Computed values

Within PBEsol+DMFT, RbRhS2 in R-3m is found to have a largest persistent d-electron local moment in the paramagnet of 0.000 Bohr magnetons and a largest instantaneous d-shell magnetic moment of 1.160 Bohr magnetons.